- the reaction MoO(OH)Cl2* → MoO2Cl2* + H* on Mo(110): harmonic transition-state theory on r2SCAN+rVV10//rev-vdW-DF2 (remark: the same calculation in rev-vdW-DF2 missed its lab check on barriers) log10 of the forward rate coefficient in s⁻¹ at 200 °C 8.9, log10 of the forward rate coefficient in s⁻¹ at 300 °C 9.6, log10 of the forward rate coefficient in s⁻¹ at 400 °C 10.2, log10(k_rev/s⁻¹) at 300 °C, per site at unit coverages -0.6
- the reaction Ti(N(CH3)2)2(HCl)(NH)* → Ti(N(CH3)2)2(NH)* + HCl* on N/Ti-terminated TiN(100): harmonic transition-state theory on r2SCAN+rVV10//rev-vdW-DF2 (remark: the same calculation in rev-vdW-DF2 missed its lab check on barriers; only an estimate, as no saddle converged; a reactant or product has no intact minimum; further bonds break past the saddle) log10 of the forward rate coefficient in s⁻¹ at 200 °C 10.7, log10 of the forward rate coefficient in s⁻¹ at 300 °C 11.3, log10 of the forward rate coefficient in s⁻¹ at 400 °C 11.7
- the reaction CH3C(CH2)CH2* → tmm* + H* on Si-terminated tetragonal MoSi2(112), tmm: trimethylenemethane: harmonic transition-state theory on rev-vdW-DF2 (remark: this method missed its lab check on barriers) log10 of the forward rate coefficient in s⁻¹ at 200 °C 4.4, log10 of the forward rate coefficient in s⁻¹ at 300 °C 5.9, log10 of the forward rate coefficient in s⁻¹ at 400 °C 7.0, log10(k_rev/s⁻¹) at 300 °C, per site at unit coverages 3.2
- the reaction cyclo[C(CH)CCCHCH]* → CHCCHCHCC* on Si-terminated IrSi(011) (axes b < a < c): harmonic transition-state theory on optB88-vdW//rev-vdW-DF2 (remark: the same calculation in rev-vdW-DF2 missed its lab check on barriers; the barrier may be too low, as DFT didn't follow the whole path) log10 of the forward rate coefficient in s⁻¹ at 200 °C -5.8, log10 of the forward rate coefficient in s⁻¹ at 300 °C -2.4, log10 of the forward rate coefficient in s⁻¹ at 400 °C 0.0, log10 kr (s⁻¹) for the reverse reaction at 300 °C 9.2